CrIr5 [Cmmm] was studied in PBEsol+DMFT, where its max. long-lived d moment (PM state) equals 0.825 Bohr magnetons, its largest equal-time local magnetic moment of any d shell equals 2.200 Bohr magnetons and its quasiparticle mass enhancement factor m*/m<sub>b</sub> equals 1.332.